Simulation summary

With r2SCAN, we obtain for Pb2BiTaO6 (space group P4/mmm) (at 4 GPa) an a of 4.194 Å, a c of 8.420 Å, a calculated density of 10.09 g/cm3, a mean nearest-neighbour (NN) spacing of 2.214 Å, a smallest first-neighbour distance of bismuth of 2.097 Å and a longest Bi–neighbour distance in the first coordination sphere of 2.288 Å.

Calculations on Sr2IrPtGa4 (space group Amm2) ((001) plane strained biaxially by +1.5%) with PET-MAD-S 1.6 (machine-learned potential) yield a V/N of 22.1 Å3/atom.